hydrogenated amorphous silicon (a-Si:H) containing 10% hydrogen (H12Si108 supercell), reaction Si-H + HCl → Si-Cl + H2 of one molecule with one Si-H bond, 3 typical bonds, averaged by r2SCAN+rVV10 (remark: barely checked against measurements; a learned potential made the glass; some cells of the glass have a lower form; probably about 0.2 eV too low, to judge by coupled cluster on molecules) → transition-state energy (relative to the free gas and the empty glass) 1.29 eV
amorphous-phase GeSe2, reaction Se-Se + H2 → Se-H + H-Se of one molecule with one Se-Se bond, at one 2.41 Å bond picked for a low transition state, with the attacked Se bonded to 1 Ge and 1 Se, and the leaving Se to 1 Se and 1 Ge at an angle of 96° to the bond by rev-vdW-DF2 on r2SCAN+rVV10 geometries (remark: barely checked against measurements; a learned potential made the glass; probably about 0.2 eV too low, to judge by coupled cluster on molecules) → transition-state energy (relative to the free gas and the empty glass) 1.29 eV, activation barrier (from the molecule's lowest state beside the bond) 1.14 eV
Si0.5Ge0.5(100)-(2×1), with one Cl on each dimer atom, etch step (*Ge)(*Si)GeCl2 + Cl(g) → (*Ge)GeCl3 + *Si• (Cl• breaking the Ge-Si back bond, from the Ge side; once the site has reacted with 1 Cl2), at a site where one Ge atom starts bonded to Cl at 2.18, Cl at 2.27, Si at 2.44, Ge at 2.53 Å, 1.22 nm² cell by RPBE//r2SCAN+rVV10 (remark: r2SCAN+rVV10 missed its lab check on barriers; includes the strain of a crowded layer; one random arrangement of the alloy; semilocal DFT tends to lower or remove radicals' barriers; the path was followed in a higher electronic state; the saddle may be that of another motion; without the halogen atom's spin-orbit coupling) → transition-state energy (relative to the separated reactants) 0.39 eV
(101)-oriented alpha-cristobalite SiO2 with a silanol number of 4.9 OH/nm2 (all single silanols), reaction Ga-O-H* + Ti(OMe)4 → Ga-O-Ti(OMe)3* + MeOH (next cycle's ligand exchange; following O-H* + GaMe3 → O-GaMe2* + CH4 and then O-GaMe2* + H2O → O-GaMe(OH)* + CH4 and then O-GaMe(OH)* + H2O → O-Ga(OH)2* + CH4; the grafted Ga is bonded to one O and one OH of the surface), simulation box cross-sectional area: 1.63 nm2 by RPBE//r2SCAN+rVV10 (remark: r2SCAN+rVV10 missed its lab check on barriers; the reference surface relaxed to a lower form; the starting fragment isn't quite the equation's) → transition-state energy (relative to the separated reactants) 0.42 eV, reverse barrier (from the adsorbed products) 0.24 eV
silicon oxycarbide (amorphous, 9 at% C, 0 at% H, model formula Si42C10O64), reaction Si-C + HBr → Si-Br + H-C of one molecule with one Si-C bond, minimum from a search over such bonds by r2SCAN on r2SCAN+rVV10 geometries (remark: barely checked against measurements; the glass is a bond-switching model; probably about 0.2 eV too low, to judge by coupled cluster on molecules; the molecule may have easier ways to react) → transition-state energy (relative to the free gas and the empty glass) 1.43 eV
amorphous-phase Ta3N5, reaction Ta-N + H2S → Ta-SH + H-N of one molecule with one Ta-N bond, minimum from a search over such bonds by PBE0-D3(BJ) on r2SCAN+rVV10 geometries (remark: barely checked against measurements; a learned potential made the glass; probably about 0.2 eV too low, to judge by coupled cluster on molecules; the search is unsure in glasses with a metal; the molecule may have easier ways to react; the attacked bond doesn't fully break) → transition-state energy (relative to the free gas and the empty glass) 1.51 eV
amorphous-phase GeSe, reaction Ge-Se + H2O → Ge-OH + H-Se of one molecule with one Ge-Se bond, for cleavage of one representative 2.37 Å bond between the attacked Ge, bound to 2 Se and 2 Ge, and the leaving Se, bridging 2 Ge at 107° by rev-vdW-DF2 on r2SCAN+rVV10 geometries (remark: barely checked against measurements; a learned potential made the glass; probably about 0.2 eV too low, to judge by coupled cluster on molecules; the highest of 2 saddles) → transition-state energy (relative to the free gas and the empty glass) 1.48 eV
amorphous Si44O66 (SiOₓ, x = 1.5), reaction Si-Si + H2 → Si-H + H-Si of one molecule with one Si-Si bond, at one typical 2.34 Å bond, attacked Si bonded to 2 O and 2 Si, leaving Si bonded to 4 Si at 96°, 97° and 104° to the bond by PBE0-D3(BJ) on r2SCAN+rVV10 geometries (remark: barely checked against measurements; the glass is a bond-switching model; other bonds change too; probably about 0.2 eV too low, to judge by coupled cluster on molecules) → transition-state energy (relative to the free gas and the empty glass) 2.32 eV, activation barrier (from the molecule's lowest state beside the bond) 2.05 eV
porous organosilicate glass (SiCOH) with two methyl groups to three Si (modelled as Si27C18O45H54), reaction Si-O + H2S → Si-SH + H-O of one molecule with one Si-O bond, at one 1.63 Å bond picked for a low product, with the attacked Si bonded to 3 O and 1 C, and the leaving O to 2 Si at an angle of 151° to the bond by PBE0-D3(BJ) on r2SCAN+rVV10 geometries (remark: barely checked against measurements; the glass is a bond-switching model; probably about 0.2 eV too low, to judge by coupled cluster on molecules) → transition-state energy (relative to the free gas and the empty glass) 1.47 eV, activation barrier (from the molecule's lowest state beside the bond) 1.91 eV
low-k organosilicate glass (SiCOH) with a 1:1 CH3:Si ratio (Si22C22O33H66 supercell), reaction Si-CH3 + H2S → Si-SH + CH4 of one molecule with one Si-CH3 bond, 3 typical bonds, averaged by r2SCAN+rVV10 (remark: barely checked against measurements; the glass is a bond-switching model; probably about 0.2 eV too low, to judge by coupled cluster on molecules) → transition-state energy (relative to the free gas and the empty glass) 2.30 eV, activation barrier (from the molecule's lowest state beside the bond) 2.55 eV
hydroxylated monoclinic HfO2(-111), with 2.3 terminal OH and 2.3 bridging OH per nm², reaction O-H* + NbF5 → O-NbF4* + HF (first ligand exchange), simulation box cross-sectional area: 1.31 nm2 by r2SCAN+rVV10 (remark: this method missed its lab check on barriers) → transition-state energy (relative to the separated reactants) -2.57 eV, reverse barrier (from the adsorbed products) 0.01 eV
hydrogenated amorphous silicon carbide (SiC:H) with 42% H (modelled as Si40C44H60), reaction Si-CH3 + CH3OH → Si-OCH3 + CH4 of one molecule with one Si-CH3 bond, lowest found in a search over such bonds by r2SCAN on r2SCAN+rVV10 geometries (remark: barely checked against measurements; the glass is a bond-switching model; probably about 0.2 eV too low, to judge by coupled cluster on molecules) → transition-state energy (relative to the free gas and the empty glass) 2.04 eV
a-SiCN:H with 21 at.% H (modeled as Si46N32C26H28), reaction Si-N + HCl → Si-Cl + H-N of one molecule with one Si-N bond, minimum from a search over such bonds by r2SCAN on r2SCAN+rVV10 geometries (remark: barely checked against measurements; the glass is a bond-switching model; this glass's gap and easiest reactions may be those of defects; probably about 0.2 eV too low, to judge by coupled cluster on molecules; the molecule may have easier ways to react; the attacked bond doesn't fully break) → transition-state energy (relative to the free gas and the empty glass) -0.11 eV
amorphous-phase LaAlO3, reaction Al-O + NH3 → Al-NH2 + H-O of one molecule with one Al-O bond, at one 1.78 Å bond picked for a low transition state and for a low product, with the attacked Al bonded to 4 O, and the leaving O to 3 Al and 1 La at angles of 91°, 92° and 175° to the bond by r2SCAN+rVV10 (remark: barely checked against measurements; a learned potential made the glass; other bonds change too; probably about 0.2 eV too low, to judge by coupled cluster on molecules; the search is unsure in glasses with a metal) → transition-state energy (relative to the free gas and the empty glass) -0.03 eV, activation barrier (from the molecule's lowest state beside the bond) 0.88 eV
amorphous Si40O70 (SiOₓ, x = 1.75), reaction Si-O + HCl → Si-Cl + H-O of one molecule with one Si-O bond, 3 typical bonds, averaged by r2SCAN on r2SCAN+rVV10 geometries (remark: barely checked against measurements; the glass is a bond-switching model; probably about 0.2 eV too low, to judge by coupled cluster on molecules) → transition-state energy (relative to the free gas and the empty glass) 2.01 eV, activation barrier (from the molecule's lowest state beside the bond) 1.61 eV